| Compound | Symmetry | Case | Method | Result |
|---|---|---|---|---|
| TiTa2Mo5 | I4/mmm | - | HSE12 | computed band gap 0.00 eV |
| InGa3PSb3 | Amm2 | -3% biaxial strain in the (100) plane | TASK | median optical excitation energy 4.302 eV |